First-principles data

SrLaAlO4 [I4mm] by HSE06 -> E_f -3.26 eV atom⁻¹